Computed values

crystal, system, functional, remark, result
single NbOCl2 sheet adopting the NbOI2 crystal structure, "under -4% biaxial strain, relaxed from a polar initial structure", PBEsol, not checked against measurements; it has no polar well, lattice constant along the metal-oxygen chain axis 3.714 Å; lattice constant along the halogen-bridged axis 6.384 Å; out-of-plane distance Δz between the two surface atomic planes 3.91 Å; metal dimerization (long minus short metal-metal distance across the halogen bridges) 0.663 Å; 2D stress along the metal-oxygen chain axis (positive if tensile) -6.63 N/m; 2D stress along the halogen-bridged axis (positive if tensile) -2.95 N/m
an NbOI2-type monolayer of NbOBr2, "at -2% strain along the metal-oxygen chain axis with the other axis held, relaxed from a polar start", r2SCAN+rVV10, not checked against measurements; it has no polar well, lattice constant along the metal-oxygen chain axis 3.792 Å; lattice constant along the halogen-bridged axis 6.999 Å; out-of-plane distance Δz between the two surface atomic planes 4.21 Å; metal dimerization (long minus short metal-metal distance across the halogen bridges) 1.006 Å; 2D stress along the metal-oxygen chain axis (positive if tensile) -3.10 N/m; 2D stress along the halogen-bridged axis (positive if tensile) -0.07 N/m
an NbOI2-type monolayer of NbOI2, "at +2% biaxial strain, relaxed from a polar start", r2SCAN+rVV10, not checked against measurements, lattice constant along the metal-oxygen chain axis 3.972 Å; lattice constant along the halogen-bridged axis 7.661 Å; out-of-plane distance Δz between the two surface atomic planes 4.55 Å; metal dimerization (long minus short metal-metal distance across the halogen bridges) 1.296 Å; in-plane 2D polarization 169 pC/m; effective charge per metal atom averaged over the polar displacement 8.8 e